Simulation summary

| crystal | system | theory | remark | initial-state In 1s binding energy relative to the average for indium in the defect-free film [eV] | In 1s binding energy shift without final-state effects, relative to the same atom in the absence of the defect [eV] |
|---|---|---|---|---|---|
| amorphous InGaZnO4 | In atom (bonded to 5 O; 3.30 Å from the defect) at interstitial H (charge -1; as H on metal; nearest metals In at 1.8 Å, In at 2.0 Å, Ga at 3.0 Å, Ga at 3.0 Å and In at 3.1 Å) | r²SCAN | not checked against measurements; a learned potential made the glass; usually not the lowest form at this charge; includes a lasting rearrangement of the glass; without the cell's charged background, about 0.2 eV higher per unit of positive charge; with the core hole its sign may differ | -0.27 | -0.03 |